First-principles data

an interstitial H$_{2}$ in amorphous InGaZnO_x (In:Ga:Zn = 3:1:2) (void-adjacent site average) was studied in r2SCAN + transition-state theory (remark: a learned potential made the glass; not checked against measurements), where its log10 of the lowest-barrier hop rate per second for H$_{2}$ migration, charge 0, at 100 °C equals -1.3, its log10 of the lowest-barrier hop rate per second for H$_{2}$ migration, charge 0, at 250 °C equals 2.5 and its log10 of the lowest-barrier hop rate per second for H$_{2}$ migration, charge 0, at 400 °C equals 4.6. a cluster of 2 copper atoms on the (100) face of silicon (2×1 reconstruction), with one OH and one H coadsorbed on every dimer and all OH lined up on one side of the row (lowest-energy structure found, unreacted with the surface) was studied in r2SCAN+rVV10 (remark: this method missed its lab check; an atom lies within the surface), where its excess energy per atom relative to the bulk metal equals 1.56 eV and its E$_{b}$/n relative to isolated gas-phase atoms (positive = bound) equals 2.58 eV. Within r2SCAN meta-GGA, the magnesium–copper complex ($\mathrm{Mg_{Hf}}$–$\mathrm{Cu_{i}}$) in monoclinic hafnium oxide [P2$_{1}$/c] (most favourable atomic arrangement for each defect charge) (remark: not checked against measurements) is found to have a lowest principal value of the force dipole tensor at defect charge q = +1, Fermi level at the top of the valence band (positive when it dilates the crystal) of 0.8 eV, a middle of the three eigenvalues of the elastic dipole P, charge state q = +1, Fermi level pinned at the VBM, P > 0 for expansion of 4.0 eV and a largest principal value of the elastic dipole tensor in charge state +1 with the Fermi level at the VBM (positive for lattice expansion) of 9.2 eV. Within r2SCAN on r2SCAN+rVV10 geometries, a free-standing wurtzite (P6_3mc) ZnO(11$\bar{2}$0) slab with 10 cation layers (H$_{2}$O coverage of 1 per 29 Å² on each side) (remark: not checked against measurements; sensitive to the arrangement of H) is found to have a vacuum-level difference ΔE$_{vac}$ between the two sides (absolute value) of 0.00 eV. the gas-phase reaction AlHI2 → AlHI + I was studied in rev-vdW-DF2//PBE0-D3(BJ) (remark: not checked against measurements), where its reaction enthalpy Δ$_{r}$H at T = 298 K equals 317.9 kJ/mol. polar orthorhombic (Pca21) ZrO2 with S on 6.25% of the anion sites (no applied stress, Zr$_{32}$O$_{60}$S$_{4}$ model cell, single-domain crystal, axis convention: 1 the longest axis, 3 parallel to P on the fluorite-referenced branch) was studied in HSE06 hybrid DFT (remark: not checked against measurements), where its piezoelectric stress coefficient e$_{33}$ equals -1.60 C/m2, its piezoelectric stress coefficient e$_{31}$ equals -1.61 C/m2, its piezoelectric stress coefficient e$_{32}$ equals -2.21 C/m2, its piezoelectric stress coefficient e$_{15}$ equals -0.40 C/m2 and its piezoelectric stress coefficient e$_{24}$ equals 0.45 C/m2. Within HSE06 hybrid DFT, Mn on Si's site in 4H-SiC [P63mc] (4H polytype, charge 0, spin 3/2, on the hexagonal site of Si, about C3v symmetry, nucleus: C with 3 Si at 1.87 to 1.89 Å and 1 Mn at 1.97 Å, 1.97 Å from the atom with the most spin, mean of 3 alike) (remark: may be spin-contaminated) is found to have an isotropic ¹³C hyperfine coupling constant of -21.4 MHz, a ¹³C anisotropic hyperfine parameter b (A∥ = a + 2b) of -4.54 MHz, a net unpaired spin inside the atomic Voronoi polyhedron of -0.168 electrons, a net s-electron spin within the atom's projector augmented-wave sphere of -0.013 electrons and an integrated p spin density inside the atomic PAW sphere of -0.113 electrons. CHCHC* on I-precovered Rh(111), 4.0 I nm⁻² (in-plane cell area 1.01 nm²) was studied in rev-vdW-DF2 (remark: this method missed its lab check on clean surfaces), where its formation energy referenced to gas-phase CH$_{4}$ and H$_{2}$ equals 3.70 eV and its change in adsorbate binding energy from the clean surface (positive = weakened, negative = strengthened) equals 0.60 eV. Within rev-vdW-DF2, the band of the C-H stretch of CH3 bonded to N (the 3rd highest in wavenumber of 3 such; 2 modes per cell) at the reacting site after the step N-H* + Hf(NEtMe)4 → N-Hf(NEtMe)3* + HNEtMe on AlN(10$\bar{1}$0) with all Al on-top sites singly occupied by NH$_{2}$ and all N on-top sites by H (in-plane cell area of 0.9 nm²) (remark: the product may have lower forms) is found to have an intensity-weighted mean harmonic frequency of 2800 cm⁻¹. Hf$_{3}$P [P4$_{2}$/n] was studied in rev-vdW-DF2, where its average volume per atom equals 19 Å³/atom. Within ωB97M-V with measured sublimation enthalpies and rev-vdW-DF2's formation energy of the solid, the reaction 2 Ir(acac)(CO)2(g) + 11 AlH3(N(CH3)3)(g) → Ir2Al9(s) + 2 AlH2(acac)(g) + 11 N(CH3)3(g) + 4 CO(g) + 29/2 H2(g) (acac: acetylacetonate) (remark: this method missed its lab check) is found to have a reaction enthalpy ΔH at T = 298 K of -5.55 eV. An O atom (bonded to 2 In and 2 Zn at 2.05 to 2.19 Å) in amorphous InZnO_x (In/Zn = 2/1) (melt-quench model no. 2, without defects) was studied in r2SCAN with semicore states (remark: such values missed their lab check; a learned potential made the glass), where its C_Q (e²qQ/h) of ¹⁷O equals -3.59 MHz. The silicon–vacancy complex ($\mathrm{Si_{Ga}}$–$\mathrm{V_{N}}$) in wurtzite gallium nitride (total magnetic moment 0 μB for q = +2 and 1 μB for q = +1) was studied in r2SCAN meta-GGA (remark: the pair isn't bound at some charges; such values missed their lab check), where its energy released on relaxing charge state +2 from the equilibrium geometry of charge state +1 to its own equals 0.61 eV, its S$_{HR}$ in charge state +2, from the geometry of charge state +1 equals 20, its ħω_eff, charge state q = +2, along the +2/+1 configuration coordinate equals 26 meV, its energy released on relaxing charge state +1 from the equilibrium geometry of charge state +2 to its own equals 0.62 eV, its S$_{HR}$ in charge state +1, from the geometry of charge state +2 equals 19 and its ħω_eff, charge state q = +1, along the +2/+1 configuration coordinate equals 27 meV. the Si adatom on Si-terminated C49 HfSi2(021) (top atoms shifted to the lowest form found in the cut's own cell) was studied in DFT (PBEsol) (remark: the same calculation in r2SCAN missed its lab check on pure metals' adatoms; may include the magnetism of the slab's underside; uses lower magnetic states in which it wasn't relaxed), where its energy barrier to migration parallel to [100] equals 0.20 eV, its E$_{a}$ of diffusion ∥ [100], formation energy included, stoichiometric crystal at 300 °C equals 0.55 eV and its transition-state energy above the lowest-lying metastable state on the migration path along [100] equals 0.15 eV. Within r2SCAN-D4//ωB97X-D3(BJ), the gas-phase dissociative ionization e⁻ + GeH3(SiH3) → GeH2(SiH3)⁺ + H + 2 e⁻ (remark: not checked against measurements) is found to have a 0 K thermochemical threshold energy of 11.01 eV. Within PBEsol ΔSCF on r2SCAN+rVV10 geometries, a C atom (in CH3; bonded to 3 H, and to 2 Ir of the surface; one of 2 alike) of reacted SiMe3(NHSiMe3) (split into C4H13NSi2 (on Ir) and 2 × CH3 (on Ir)) on bare Ir(111) slab (θ = 0.98 nm⁻²) (remark: not checked against measurements; other products may be lower) is found to have a core-level C 1s binding-energy shift (relative to C bonded to 3 H and Si in gaseous SiMe3(NHSiMe3), after adding the adsorbate-free surface's work function) of 0.64 eV. Within DFT (PBEsol), the band of the rock of CH3 bonded to N (mixed with the Hf-N stretch of N bonded to two C and Hf; the 4th highest in wavenumber of 4 such; one mode per cell) at the reacting site after the step N-H* + HfCp(NMe2)3 → N-Hf(C5H5)(NMe2)2* + HNMe2 on NH$_{2}$/NH-terminated β-Si$_{3}$N$_{4}$(0001) (6.0 NH$_{2}$ nm⁻², 6.0 NH nm⁻²) (in-plane cell area of 1.5 nm²) (remark: such values missed their lab check in r2SCAN+rVV10; the product may have lower forms; less sure, as it couples to atoms that were held) is found to have a harmonic vibrational wavenumber ν̃ of 516 cm⁻¹. Within r2SCAN meta-GGA, the Si vacancy on Si-terminated fluorite NiSi2(311) (most stable termination, unreconstructed) (remark: this method missed its lab check on pure metals' adatoms; a lower form of the defect may exist; this ideal face wouldn't be stable in equilibrium) is found to have an energy barrier to migration parallel to [0$\bar{1}$1] of 0.89 eV and an activation energy for migration across [0$\bar{1}$1] of 1.19 eV. Within PBEsol + Boltzmann transport with a constant mean free path, RuSc$_{3}$C$_{4}$ [C2/m] (r²SCAN geometry, b < c < a setting) (remark: not checked against measurements) is found to have a transverse ordinary magnetoresistance Δρ/ρ$_{0}$ (three-axis mean, B × mean free path = 100 T·nm) of 2.0 %, a transverse ordinary magnetoresistance Δρ/ρ$_{0}$ (three-axis mean, B × mean free path = 1000 T·nm) of 58 %, a longitudinal orbital magnetoresistance Δρ/ρ at Bℓ = 100 T nm, averaged over three axes of 0.89 % and a longitudinal orbital magnetoresistance Δρ/ρ at Bℓ = 1000 T nm, averaged over three axes of 17 %. Within HSE06 on r2SCAN geometries, an In atom (bonded to 6 O; 3.72 Å from the defect) at interstitial H (charge +1; as a hydroxyl; nearest metals Ga at 2.5 Å, Ga at 2.5 Å, Ga at 2.7 Å, Ga at 2.7 Å and Ga at 2.8 Å) in amorphous In-Ga-Zn oxide (In:Ga:Zn = 1:4:1) (remark: such values missed their lab check, which had only other elements; a learned potential made the glass) is found to have a nuclear quadrupole interaction constant C_Q(¹¹⁵In) of -259 MHz. Within r2SCAN on r2SCAN+rVV10 geometries, a C atom (bonded to 3 F and C) of intact adsorbed CF3COOH on bare Cu(111) slab (θ = 1.14 nm⁻²) is found to have a Bader charge on C in the ground state of 1.94 e. adsorbed SiH$_{3}$SiH$_{2}$ on the silicon-terminated (111) surface of CoSi$_{2}$ already bearing 3.6 CO per square nanometer (in-plane cell area 1.12 nm²) was studied in optB88-vdW//rev-vdW-DF2 (remark: the same calculation in rev-vdW-DF2 missed its lab check on clean surfaces), where its formation energy referenced to gas-phase SiH$_{4}$ and H$_{2}$ equals -0.62 eV. Within PBE0-D3(BJ)/SMD//B3LYP-D4, the aqueous oxidation of the Si-C bond of SiF3-CH3 (a cluster model of a low-k organosilicate) by H2SO5 (3 further explicit waters, etchant at 1 mol/L, its parts already together, an alternative to the lowest path found, one-step oxidation) (remark: this method missed its lab check) is found to have a Gibbs free energy of activation ΔG‡ at 25 °C for the greatest climb from the reactants or any previously reached minimum of 146.7 kJ/mol. Within B2GP-PLYP-D3(BJ)//ωB97X-D3(BJ), the gas-phase dissociative ionization e⁻ + SiMe2(NiPr2) → SiMe(NiPr2)⁺ + CH3 + 2 e⁻ (remark: not checked against measurements) is found to have a 0 K thermochemical threshold energy of 9.11 eV. a neutral Li atom interacting with a neutral B atom in vacuum (lowest state found, positive when the dipole vector (− to +) points toward B) was studied in scalar-relativistic r2SCAN, where its dipole moment μ at an interatomic distance of 0.25 Å equals -1.05 D, its dipole moment μ at an interatomic distance of 0.3 Å equals -1.30 D, its dipole moment μ at an interatomic distance of 0.35 Å equals -1.55 D, its dipole moment μ at an interatomic distance of 0.4 Å equals -1.80 D, its dipole moment μ at an interatomic distance of 0.45 Å equals -2.06 D and its dipole moment μ at an interatomic distance of 0.5 Å equals -2.31 D. The reaction WF5* → WF4* + F* (further dissociation; following WF6 → WF5* + F*; the grafted W is bonded to four Mo of the surface) on clean (110) surface of Mo (A = 1.12 nm² per surface cell) was studied in transition-state theory on r2SCAN+rVV10 (remark: not checked against measurements), where its log k (base 10, s⁻¹), 100 °C equals 10.2, its log k (base 10, s⁻¹), 200 °C equals 10.6, its log k (base 10, s⁻¹), 300 °C equals 10.9 and its log k (base 10, s⁻¹), 400 °C equals 11.1. An iridium-on-zinc substitution in indium gallium zinc oxide [R3m] was studied in HSE06 hybrid DFT (remark: a further charge may be stable), where its most positive stable charge equals 3 e and its lowest charge state that is stable equals 0.00 e. Within r2SCAN-D4/SMD//B3LYP-D4, aqueous-phase rupture of the Si–O linkage by H2O, facilitated by H$_{3}$PO$_{4}$, in tin silicate modeled as the cluster Si(OH)$_{3}$-OSn(OH)$_{3}$ (3 extra explicit H2O, [etchant] = 1 M, associative pathway) (remark: this method missed its lab check; includes the metal's uptake of water; the metal may hold too few waters; forms with a further bridge, which can be much lower, were left out) is found to have a Gibbs free energy of the reactant complex relative to the separated reactants at 25 °C of -52.4 kJ/mol, a first transition-state free energy referenced to the reactants at infinite separation (silicon–oxygen bond formation, 25 °C) of 12.8 kJ/mol, a free energy of intermediate 1 (adduct) at 25 °C with respect to the separated reactants of 1.0 kJ/mol, a ΔG‡(TS2, H transfer) measured from the separated reactants at 25 °C of 0.2 kJ/mol, a free energy of intermediate 2 (an adduct) with respect to the isolated reactants at 25 °C of 3.8 kJ/mol and a Gibbs free energy of the third intermediate (adduct) relative to the separated reactants at 25 °C of -9.6 kJ/mol. BN adsorbed on the Si-terminated TaSi$_{2}$(10$\bar{1}$2) surface was studied in optB88-vdW//rev-vdW-DF2 (remark: the same calculation in rev-vdW-DF2 missed its lab check), where its ΔE$_{f}$ (vs. BH$_{3}$(g), NH$_{3}$(g), H$_{2}$(g)) equals -1.33 eV. Within HSE06 on r2SCAN geometries, an O atom (neighbours In at 2.06 Å (which has 5 O), In at 2.20 Å (6 O), In at 2.27 Å (6 O); 3.36 Å from the defect) at an O vacancy (charge +1; the missing O was bonded to 4 In; nearest metals In at 2.1 Å, In at 2.1 Å, In at 2.4 Å, In at 2.4 Å and Ga at 3.8 Å) in amorphous In-Ga oxide (In:Ga = 2:1) (remark: a learned potential made the glass; it may ionize in a larger cell) is found to have a s-channel spin population in the atom's projector augmented-wave sphere of 0.004 electrons and a p component of the local spin magnetization in the PAW sphere of 0.052 electrons. The reaction [CH3S]* + HfCp(NMe2)3 → NMe2* + [CH3S]Hf(C5H5)(NMe2)2 (HfCp(NMe2)3 = (cyclopentadienyl)tris(dimethylamido)hafnium) at a full inhibitor layer of methanethiol (bound by MeSH → CH3S* + ½ H2; 8.1 per nm²), less one molecule per cell, on W(110) (clean surface) (1.48 nm² slab cell, gas phase at 10 Pa) was studied in transition-state theory on optB88-vdW//r2SCAN+rVV10 (remark: not checked against measurements; from a constrained structure, not a true saddle; the reference layer relaxed to a lower form; with estimated vibrations), where its log10 of the rate constant from the adsorbed state in s⁻¹ at 250 °C equals -43.7. H$_{2}$O precursor or reactant on a dried a-SiO$_{2}$ film surface with strained, exposed Si and 1.4 free OH/nm² (coverage 0.69 per nm², reacted: split into OH (on Si) and H (on O), 1 O-H bond opened) was studied in r2SCAN+rVV10 (remark: this method missed its lab check; one small patch, and a learned potential made the glass; the surface is metastable, as it has a lower form; other products may be lower), where its adsorption energy with surface reaction, referenced to the gas-phase molecule (exothermic negative) equals -2.02 eV.